Calculated properties

free-standing GeO₂ in the rutile structure (P42/mnm, (110) slab, thickness = 6 cation layers), 2×1 supercell, non-passivated, 2 La_Ge and 1 V_O in each 36 Å² cell, dopants placed in the outermost cation layer; r2SCAN on r2SCAN+rVV10 geometries (remark: the same calculation in r2SCAN+rVV10 missed its lab check); E_seg vs. slab center (negative favors segregation) -0.905 eV per La
free-standing Hf₀.₅Zr₀.₅O₂ slab (parent phase: monoclinic P21/c, orientation: (111), cation layers: 6), Hf/Zr alternating plane by plane, clean surfaces, 2 substitutional La at Hf sites with 1 O vacancy in a 49 Å² lateral cell, dopants in the second cation layer from the surface; one-shot HSE06 on r2SCAN+rVV10 orbitals and geometries (remark: the same calculation in r2SCAN+rVV10 missed its lab check); E_seg vs. slab center (negative favors segregation) -0.753 eV per La